Computed values

Crystal, Space group, Theory, Result
HoWO4Cl, C2/m, r2SCAN meta-GGA, average Ho vibrational frequency ωav 128 1/cm; average W vibrational frequency ωav 207 1/cm; average O vibrational frequency ωav 454 1/cm; average Cl vibrational frequency ωav 167 1/cm
tetragonal La2Pt2O5, P42/m, r2SCAN meta-GGA, average La vibrational frequency ωav 135 1/cm; average Pt vibrational frequency ωav 152 1/cm; average O vibrational frequency ωav 434 1/cm
MgCoO2, P21/m, r²SCAN+U, average Mg vibrational frequency ωav 340 1/cm; average Co vibrational frequency ωav 214 1/cm; average O vibrational frequency ωav 419 1/cm
monoclinic NiV(PO4)2, P21/m, r²SCAN+U, average Ni vibrational frequency ωav 211 1/cm; average V vibrational frequency ωav 323 1/cm; average P vibrational frequency ωav 627 1/cm; average O vibrational frequency ωav 527 1/cm
Ag2GeSeS2, Cmc21, r2SCAN meta-GGA, average Ag vibrational frequency ωav 65 1/cm; average Ge vibrational frequency ωav 193 1/cm; average Se vibrational frequency ωav 142 1/cm; average S vibrational frequency ωav 249 1/cm
ε-Cu3Sn, Pmmn, r2SCAN meta-GGA, average Cu vibrational frequency ωav 134 1/cm; average Sn vibrational frequency ωav 128 1/cm
monoclinic chromium antimony triselenide, P21/m, r²SCAN+rVV10, mean vibrational frequency 148 1/cm; Debye temperature from the mean phonon frequency 284 K; largest gap in the vibrational density of states (VDOS) 6 1/cm; zero-point vibrational energy 27.5 meV atom⁻¹; gravimetric heat capacity at constant volume (298 K) 0.289 J/g·K
tetragonal Zr8C4O, P-4m2, r2SCAN meta-GGA, average Zr vibrational frequency ωav 181 1/cm; average C vibrational frequency ωav 516 1/cm; average O vibrational frequency ωav 346 1/cm
tetragonal Ag2MgSnSe4, I-4, r²SCAN+rVV10, average Ag vibrational frequency ωav 72 1/cm; average Mg vibrational frequency ωav 247 1/cm; average Sn vibrational frequency ωav 141 1/cm; average Se vibrational frequency ωav 142 1/cm
SrCaY4S8, R3m, r²SCAN+rVV10, average Sr vibrational frequency ωav 130 1/cm; average Ca vibrational frequency ωav 186 1/cm; average Y vibrational frequency ωav 144 1/cm; average S vibrational frequency ωav 220 1/cm
orthorhombic SrRh2B2, Fddd, r2SCAN meta-GGA, mean vibrational frequency 296 1/cm; Debye temperature from the mean phonon frequency 567 K; largest gap in the vibrational density of states (VDOS) 72 1/cm; zero-point vibrational energy 55.0 meV atom⁻¹; gravimetric heat capacity at constant volume (298 K) 0.325 J/g·K
orthorhombic Zn2SnGeN4, Pmn21, r2SCAN meta-GGA, average Zn vibrational frequency ωav 185 1/cm; average Sn vibrational frequency ωav 189 1/cm; average Ge vibrational frequency ωav 276 1/cm; average N vibrational frequency ωav 563 1/cm
tetragonal CaAlGeF, P4/nmm, r2SCAN meta-GGA, mean vibrational frequency 213 1/cm; Debye temperature from the mean phonon frequency 408 K; largest gap in the vibrational density of states (VDOS) 0 1/cm; zero-point vibrational energy 39.6 meV atom⁻¹; gravimetric heat capacity at constant volume (298 K) 0.570 J/g·K
monoclinic BaTeSe, Cc, r²SCAN+rVV10, average Ba vibrational frequency ωav 82 1/cm; average Te vibrational frequency ωav 91 1/cm; average Se vibrational frequency ωav 103 1/cm
monoclinic lithium metaarsenate, C2/c, r2SCAN meta-GGA, average Li vibrational frequency ωav 354 1/cm; average As vibrational frequency ωav 320 1/cm; average O vibrational frequency ωav 466 1/cm
hexagonal KNbS2, P63/mmc, r2SCAN meta-GGA, average K vibrational frequency ωav 143 1/cm; average Nb vibrational frequency ωav 211 1/cm; average S vibrational frequency ωav 286 1/cm
monoclinic K2CaThSe4, P2/m, r²SCAN+rVV10, average K vibrational frequency ωav 121 1/cm; average Ca vibrational frequency ωav 173 1/cm; average Th vibrational frequency ωav 99 1/cm; average Se vibrational frequency ωav 126 1/cm
monoclinic manganese(IV) selenite, P21/c, r²SCAN+U, average Mn vibrational frequency ωav 345 1/cm; average Se vibrational frequency ωav 247 1/cm; average O vibrational frequency ωav 461 1/cm
monoclinic CdSbP, C2, r²SCAN+rVV10, average Cd vibrational frequency ωav 88 1/cm; average Sb vibrational frequency ωav 118 1/cm; average P vibrational frequency ωav 276 1/cm
triclinic Y2As4O9, P-1, r2SCAN meta-GGA, average Y vibrational frequency ωav 176 1/cm; average As vibrational frequency ωav 236 1/cm; average O vibrational frequency ωav 429 1/cm
tetragonal GdBi2O4Br, P4/mmm, r2SCAN meta-GGA, average Gd vibrational frequency ωav 130 1/cm; average Bi vibrational frequency ωav 112 1/cm; average O vibrational frequency ωav 385 1/cm; average Br vibrational frequency ωav 83 1/cm
monoclinic cobalt metaphosphate, C2/c, r²SCAN+U, average Co vibrational frequency ωav 204 1/cm; average P vibrational frequency ωav 642 1/cm; average O vibrational frequency ωav 532 1/cm
Ba4ZrN4, P-1, r2SCAN meta-GGA, average Ba vibrational frequency ωav 91 1/cm; average Zr vibrational frequency ωav 225 1/cm; average N vibrational frequency ωav 333 1/cm
monoclinic Ba2SnTe2S2, P21/m, r²SCAN+rVV10, average Ba vibrational frequency ωav 77 1/cm; average Sn vibrational frequency ωav 144 1/cm; average Te vibrational frequency ωav 80 1/cm; average S vibrational frequency ωav 217 1/cm
BaIn2Te4, P4/nbm, r²SCAN+rVV10, average Ba vibrational frequency ωav 73 1/cm; average In vibrational frequency ωav 116 1/cm; average Te vibrational frequency ωav 95 1/cm
tetragonal Ag6GeO4(SeO4), I41/amd, r2SCAN meta-GGA, mean vibrational frequency 286 1/cm; Debye temperature from the mean phonon frequency 549 K; largest gap in the vibrational density of states (VDOS) 236 1/cm; zero-point vibrational energy 53.2 meV atom⁻¹; gravimetric heat capacity at constant volume (298 K) 0.352 J/g·K
rhombohedral indium monosulfide, R-3m, r²SCAN+rVV10, average In vibrational frequency ωav 119 1/cm; average S vibrational frequency ωav 246 1/cm
La2NiRuO6, P21/c, r²SCAN+U, mean vibrational frequency 301 1/cm; Debye temperature from the mean phonon frequency 577 K; largest gap in the vibrational density of states (VDOS) 11 1/cm; zero-point vibrational energy 55.9 meV atom⁻¹; gravimetric heat capacity at constant volume (298 K) 0.384 J/g·K
orthorhombic MoFe2B4, Immm, r2SCAN meta-GGA, average Mo vibrational frequency ωav 221 1/cm; average Fe vibrational frequency ωav 236 1/cm; average B vibrational frequency ωav 594 1/cm
Ba2GeO4, P21/c, r2SCAN meta-GGA, average Ba vibrational frequency ωav 99 1/cm; average Ge vibrational frequency ωav 298 1/cm; average O vibrational frequency ωav 379 1/cm
triclinic C2H5CdN3O5S, P-1, r²SCAN+rVV10, average Cd vibrational frequency ωav 120 1/cm; average C vibrational frequency ωav 892 1/cm; average O vibrational frequency ωav 469 1/cm; average N vibrational frequency ωav 750 1/cm; average H vibrational frequency ωav 1679 1/cm; average S vibrational frequency ωav 673 1/cm
Zn4B6O12Te, I-43m, r2SCAN meta-GGA, average Zn vibrational frequency ωav 190 1/cm; average B vibrational frequency ωav 818 1/cm; average O vibrational frequency ωav 582 1/cm; average Te vibrational frequency ωav 138 1/cm